[WC] Ni3Pd (space group Pmmm, No. 47): mean density of states in a window of roughly ±0.2 eV centred on EF = 1.637 states/eV per atom, degree of spin polarisation around EF = -79.86 %, highest spin magnetic moment among all atomic sites = 0.711 Bohr magnetons
[PBE] NiCoFe2 (space group Pmmm, No. 47), (110) facet, 4.1 Å film: mean density of states in a window of roughly ±0.2 eV centred on EF = 1.040 states/eV per atom, degree of spin polarisation around EF = -64.94 %, highest spin magnetic moment among all atomic sites = 2.894 Bohr magnetons
[PBE+D3(BJ)] InGaSbBi (space group R3m, No. 160), (11-20) facet, 6.8 Å film: mean density of states in a window of roughly ±0.2 eV centred on EF = 0.104 states/eV per atom
[PBEsol] InNi2La2 (space group P4/mbm, No. 127): mean density of states in a window of roughly ±0.2 eV centred on EF = 0.659 states/eV per atom
[PBEsol] ordered W0.5Mo0.5Ge0.5Si1.5 (space group Amm2, No. 38), (010) facet, 9.1 Å film: mean density of states in a window of roughly ±0.2 eV centred on EF = 0.512 states/eV per atom
[PBEsol] Nb2HfCN2 (space group Immm, No. 71), (001) facet, 14.1 Å film: mean density of states in a window of roughly ±0.2 eV centred on EF = 0.377 states/eV per atom
[PBEsol] NiCoHfSi2 (space group P4/nmm, No. 129), (100) facet, 5.5 Å film: mean density of states in a window of roughly ±0.2 eV centred on EF = 0.951 states/eV per atom
[r2SCAN] ordered CoGe0.4Si0.6 (space group P4/mmm, No. 123): mean density of states in a window of roughly ±0.2 eV centred on EF = 0.305 states/eV per atom, degree of spin polarisation around EF = -10.65 %, highest spin magnetic moment among all atomic sites = 0.917 Bohr magnetons
[PBE] Ni9PtFe2 (space group P-3m1, No. 164), (0001) facet, 6.2 Å film: mean density of states in a window of roughly ±0.2 eV centred on EF = 1.273 states/eV per atom, degree of spin polarisation around EF = -64.64 %, highest spin magnetic moment among all atomic sites = 3.076 Bohr magnetons
[PBE+D3(BJ)] Al2NP (space group R-3m), (11-20) surface, 9.4 Å film: mean density of states in a window of roughly ±0.2 eV centred on EF = 0.138 states/eV per atom
[PBEsol] ordered Mg0.25Cd0.75, (111)-oriented film, about 10 Å thick, with Pd for the outermost Cd (remark: doubtful): mean density of states in a window of roughly ±0.2 eV centred on EF = 0.440 states/eV per atom
[PBE] bcc elemental iron, (001) facet, 4.2 Å film: mean density of states in a window of roughly ±0.2 eV centred on EF = 1.241 states/eV per atom, degree of spin polarisation around EF = -70.38 %, highest spin magnetic moment among all atomic sites = 2.930 Bohr magnetons
[r2SCAN] Bi2Pd (space group I4/mmm), (100) surface, 5.0 Å film: mean density of states in a window of roughly ±0.2 eV centred on EF = 0.526 states/eV per atom
[WC] B2 CdAg, (110) facet, 11.7 Å film: mean density of states in a window of roughly ±0.2 eV centred on EF = 0.372 states/eV per atom
[WC] CoRuSi2 (space group P4/mmm, No. 123): mean density of states in a window of roughly ±0.2 eV centred on EF = 0.453 states/eV per atom, Fermi-surface average of vF = 3.935 10⁵ m/s
[PBE] Zr2N (space group P42/mnm, No. 136): mean density of states in a window of roughly ±0.2 eV centred on EF = 0.527 states/eV per atom
[PBE] NiAs-type PtSb (space group P63/mmc, No. 194), (10-10) facet, 11.0 Å film: mean density of states in a window of roughly ±0.2 eV centred on EF = 0.458 states/eV per atom
[PBEsol] Ta2HfSi6 (space group C222, No. 21), (001) facet, 6.6 Å film: mean density of states in a window of roughly ±0.2 eV centred on EF = 0.902 states/eV per atom
[PBEsol] Al5Cd2 (space group I4/mmm, No. 139): mean density of states in a window of roughly ±0.2 eV centred on EF = 0.370 states/eV per atom
[r2SCAN] GaInNSb (space group P3m1, No. 156): mean density of states in a window of roughly ±0.2 eV centred on EF = 0.180 states/eV per atom
[PBEsol] MnP-type nickel monosilicide, (001) facet, 5.5 Å film: mean density of states in a window of roughly ±0.2 eV centred on EF = 0.628 states/eV per atom
[PBEsol] InNiPdSb, (100)-oriented film, about 7 Å thick (on the ordered crystal's own axes), with Au for the outermost In: mean density of states in a window of roughly ±0.2 eV centred on EF = 0.643 states/eV per atom
[PBE] nickel subsulphide (Ni3S2) (space group R32, No. 155), (10-11) facet, 8.1 Å film: mean density of states in a window of roughly ±0.2 eV centred on EF = 0.590 states/eV per atom
[PBEsol] CoNiGe2 (space group Pmn21): mean density of states in a window of roughly ±0.2 eV centred on EF = 0.368 states/eV per atom
[PBEsol] CoFeB2 (space group Pmc21, No. 26), (010) facet, 11.7 Å film: mean density of states in a window of roughly ±0.2 eV centred on EF = 0.726 states/eV per atom, degree of spin polarisation around EF = -36.94 %, highest spin magnetic moment among all atomic sites = 1.966 Bohr magnetons
[r2SCAN] SnTiSe4 (space group Pmn21, No. 31), two-dimensional crystal, 1 layer: mean density of states in a window of roughly ±0.2 eV centred on EF = 0.202 states/eV per atom
[r2SCAN] Heusler Co2MnSi (space group Fm-3m), (110) surface, 5.9 Å film: mean density of states in a window of roughly ±0.2 eV centred on EF = 0.526 states/eV per atom, degree of spin polarisation around EF = 17.54 %, highest spin magnetic moment among all atomic sites = 3.598 Bohr magnetons
[AM05] TaGe2 (space group P6222), (0001) surface, 4.5 Å film: mean density of states in a window of roughly ±0.2 eV centred on EF = 0.580 states/eV per atom
[LDA] indium metal (In) (space group I4/mmm, No. 139), (100) facet, 6.7 Å film (remark: doubtful): mean density of states in a window of roughly ±0.2 eV centred on EF = 0.621 states/eV per atom
[r2SCAN+rVV10] zinc-blende tantalum monocarbide, (110) facet, 10.2 Å film: mean density of states in a window of roughly ±0.2 eV centred on EF = 0.354 states/eV per atom
[PBE] WNb2CN2 (space group Amm2, No. 38), (010) facet, 4.4 Å film: mean density of states in a window of roughly ±0.2 eV centred on EF = 0.875 states/eV per atom
[PBE] TiW (space group P21/m), (001) surface, 10.3 Å film: mean density of states in a window of roughly ±0.2 eV centred on EF = 1.375 states/eV per atom